Calculated properties

With transition-state theory on r2SCAN+rVV10, we obtain for the reaction O-H* + Ru(acac)3 → O-Ru(acac)2* + Hacac (Ru(acac)3 = tris(acetylacetonato)ruthenium) at a full inhibitor layer of (dimethylamino)trimethylsilane (bound by SiMe3(NMe2) + H* → SiC3H9* + C2H7N; 0.7 per nm²) on methylated a-SiO2 (SiOCH model) with 2.8 Si-CH3 and 1.4 OH per nm² (1.45 nm² cell, gas at 10 Pa) (remark: not checked against measurements; an unconfirmed saddle; crowded by its periodic images; one patch of a glass that a learned potential made; the separated products may be too high; the slab may have a lower form; with estimated vibrations) a log10(net TOF / s⁻¹) at 150 °C, without competing reactions of -14.3, a log10(net TOF / s⁻¹) at 250 °C, without competing reactions of -11.8 and a log10(net TOF / s⁻¹) at 350 °C, without competing reactions of -10.6.